RbKSe3 (Cmc21)
functional: r²SCAN
ρ_calc: 3.681 g/cm^3
mean distance to the closest neighbouring atom: 2.787 Å
length of lattice vector a: 7.857 Å
b-axis length: 10.58 Å
c-axis lattice parameter: 7.850 Å
average Se-site bond length (first coordination sphere): 2.387 Å

MgCdTe2 (P3m1), +1.5% uniaxial strain along [11-20]
functional: DFT-LDA
length of lattice vector a: 4.521 Å
c-axis lattice parameter: 7.368 Å
ρ_calc: 4.936 g/cm^3
mean distance to the closest neighbouring atom: 2.769 Å
minimum first-shell distance around Cd: 2.784 Å
distance from cadmium to the furthest atom in its first coordination sphere: 2.791 Å

Pt3In2 (P63/mmc), -2.25% uniaxial strain along [0001]
functional: GGA-PBEsol
avg. transverse strain ε_T: 0.424 %

ordered MoSe1.5Te0.5 (P3m1, no. 156), uniaxial strain ∥ [11-20]: +0.5%
functional: vdW-DF-C09
hole effective mass m_h* harmonically averaged over directions: 1.108 m_0

SnSi5C3Ge3 (Cm, no. 8)
functional: GFN1-xTB (tight binding)
density of electronic states g(E) within roughly 0.4 eV on either side of the Fermi level: 0.184 states/eV per atom

ZrWSi2 (Pmmm), at 9 GPa
functional: r²SCAN
mean atomic volume: 15.2 A^3/atom

Hg3Cd2ZnS3Te3 (Cm, no. 8), -0.5% isotropic strain within the (001) plane
functional: PET-OMat-S (machine-learned potential)
strain energy E_s: 0.366 meV/atom
⟨σ_∥⟩ (tension positive): -0.391 GPa

ThO2 (Pnma)
functional: PBE0
theoretical energy gap: 5.83 eV
experiment: ThO2 (Fm-3m): band gap 5.5 eV (approximate)

VNb2WO8 (Pmmm, no. 47)
functional: r²SCAN
remark: doubtful: it includes the strain energy of another functional's geometry
formation energy per atom: -2.49 eV atom⁻¹

NbTi7 (Im-3m, no. 229)
functional: GGA-PBE
remark: without LO-TO splitting
ω_max(Γ): 223 1/cm

ordered CdS0.5Te0.5 (R3m, no. 160), uniaxial strain ∥ [1-100]: +2%
functional: GGA-PBEsol
strain energy E_s: 1.392 meV/atom
tension-positive uniaxial stress: 0.873 GPa

ordered W0.5Mo0.5O3 (Pmma, no. 51), -1% isotropic strain within the (100) plane
functional: GGA-PBE
theoretical energy gap: 0.20 eV

Al2InN2As (P3m1, no. 156)
functional: PET-OMat-S (machine-learned potential)
formation energy per atom: -0.72 eV atom⁻¹

Fe5Mn (P-3m1, no. 164), +1.5% biaxial (0001) strain at constant perpendicular cell length
functional: MACE-MPA-0 (machine-learned potential)
strain energy E_s: 5.951 meV/atom
⟨σ_∥⟩ (tension positive): 5.444 GPa

ordered Cd0.5Zn0.5S (P3m1, no. 156), +3% biaxial (0001) strain at constant perpendicular cell length
functional: GGA-PBEsol
hole effective mass m_h* harmonically averaged over directions: 0.365 m_0
strain energy E_s: 16.44 meV/atom
⟨σ_∥⟩ (tension positive): 3.983 GPa

V2H (I41/amd, no. 141), -3% biaxial (001) strain at constant perpendicular cell length
functional: r²SCAN
remark: doubtful
strain energy E_s: 27.26 meV/atom